Computed values

Li7Fe5O12 in C2, monoclinic by r2SCAN+U -> Fe 3d PDOS per atom integrated over occupied states 5.7, DOS-weighted average of E − E_VBM over occupied Fe 3d states -5.73 eV, O 2p PDOS per atom integrated over occupied states 5.2, DOS-weighted average of E − E_VBM over occupied O 2p states -2.69 eV
hexagonal WSi2 in P6222, hexagonal by DFT (r2SCAN) -> shortest Si–Si distance 2.56 Å, nearest-neighbour W–Si distance 2.58 Å